Calculated properties

Within r2SCAN ΔSCF on r2SCAN+rVV10 geometries, a C atom (in C4H10Ga; bonded to 2 H, C and Ga; one of 2 alike) of reacted GaEt3 (split into C4H10Ga (on Ge) and C2H5 (on Si)) on bare Si0.5Ge0.5(100) slab with surface dimers buckled in a p(2 × 2) pattern (coverage 0.82 per nm²) (remark: its lab check passed, but had no case like this; one random arrangement of the alloy; other products may be lower) is found to have a C 1s core ionization energy (relative to the vacuum level of the surface with no adsorbate, calibrated using one experimental peak) of 288.79 eV.
Within r2SCAN ΔSCF on r2SCAN+rVV10 geometries, a C atom (in C5HF6O2, which has no bond to the surface; bonded to O and 2 C; one of 2 alike) of reacted hexafluoroacetylacetone (enol) (split into C5HF6O2 (with no bond to the surface) and H (on O)) on GaN(0001) with 0.75 ML OH and 0.25 ML H2O together capping every top Ga atom (coverage 0.95 per nm²) (remark: its lab check passed, but had no case like this; the slab has an unscreened polarization field; the surface is metastable, as it has a lower form; the slab's own field lowers the top's lines by roughly 0.2 eV against the substrate's; other products may be lower; less sure, as electrons probably drifted into a level that the hole pulls down) is found to have a C 1s core ionization energy (relative to the vacuum level of the surface with no adsorbate, calibrated using one experimental peak) of 292.19 eV.